First-principles data

| formula | symmetry | method | hole conductivity effective mass (directional harmonic mean) [m₀] |
|---|---|---|---|
| GaBP<sub>2</sub> | P3m1 | r2SCAN | 0.319 |